First-principles data

Task: estimate the r²SCAN result for Te_Cl in tetragonal Cs2AgSbCl6 in I4/mmm (substitution level 1/18) (remark: doubtful: it includes the strain energy of another functional's geometry).
Answer: substitution energy 2.84 eV

Q: What does LDA give for Ti substituting for Hf in HfTe2 in P-3m1 (1 in 9) (remark: doubtful: it includes the strain energy of another functional's geometry)?
A: The substitution energy is 0.36 eV.

Task: estimate the GGA-PBEsol result for trigonal MgZn5S3Te3 in P31m.
Answer: B0 56 GPa

Task: estimate the GGA-PBE result for a slab cut parallel to the (0001) plane of Ag (about 7 Å thick, with indium in place of the outermost silver).
Answer: electron work function 3.68 eV

Task: estimate the optB88-vdW result for Se_Pd^{×} in orthorhombic PdSe2 in Pbca (24 atoms per supercell).
Answer: density of states within about 0.4 eV of the Fermi energy 0.526 states/eV per atom

Q: What does r²SCAN give for the (100) surface of CsCNS in Pnma (4.1 Å film)?
A: The calculated electronic band gap is 4.95 eV.

Task: estimate the HSE06 result for an ultrathin sheet of MoW2Se3Te3.
Answer: calculated electronic band gap 1.87 eV

Task: estimate the PBE+D3(BJ) result for V_W^{×} in trigonal WZrS3Se in P3m1 (relative to the pure elements, supercell of 24 atoms).
Answer: defect formation enthalpy ΔHf 4.96 eV

Q: What does PET-OMat-S (machine-learned potential) give for CsTlClI in P4mm?
A: The lowest zone-centre optic mode frequency (negative when imaginary) is 20.95 cm^-1.

Q: What does r²SCAN give for the (11-20) surface of RuPt in P-6m2 (9.6 Å film)?
A: The calculated electronic band gap is 0.00 eV.

Q: What does GGA-PBE give for SiSe2 in I-42d?
A: The calculated electronic band gap is 2.44 eV.
As measured, SiSe2 (phase not stated) has a band gap of 2.4 eV.

Task: estimate the PET-OMAD-S (machine-learned potential) result for Ge_Al in orthorhombic In2AlAsSb2 in Imm2 (in-plane biaxial strain of -4.5%, (001)-oriented ({001} in the tetragonal setting), 1 of 5 sites doped).
Answer: substitution energy 0.92 eV

Q: What does GGA-PBEsol give for rhombohedral CuCdSn2O6 in R3?
A: The density of states within about 0.4 eV of the Fermi energy is 0.267 states/eV per atom, the spin polarization P close to the Fermi level is -83.16 % and the largest single-site spin moment (m_max) is 0.620 μB.

Task: estimate the PET-OMat-S (machine-learned potential) result for Ga_Hg (next to 1 S and 3 Te) in trigonal Hg2STe in P3m1 (substitution level 1/18).
Answer: substitution energy -0.88 eV

Task: estimate the GGA-PBEsol result for the (101) tetragonal Zr2Si surface in I4/mcm (4.1 Å thick).
Answer: electron work function 3.52 eV

Task: estimate the PBE0@PBE result for the (11-20) surface of ZrSiC2 in P3m1 (6.6 Å film).
Answer: ionization energy 4.58 eV